First-principles data

We ran DFT (PBEsol) on Ga3AlZn4Ca2 (No. 21) and found that its formation energy is -0.33 eV/atom.

We ran DFT-LDA on In6NP3As2 (No. 6) and found that its computed band gap is 0.00 eV.